Calculated properties

- RuPdSn8 (I-4c2): SevenNet-0 (machine-learned potential) shear modulus (Hill average) 10.54 GPa, Young's modulus (Hill average) 29.77 GPa, elastic constant C11 80.31 GPa, elastic constant C12 55.01 GPa, elastic constant C13 45.83 GPa, elastic constant C33 63.90 GPa
- LaYO3 (P21/m): PBE calculated smallest direct gap 4.208 eV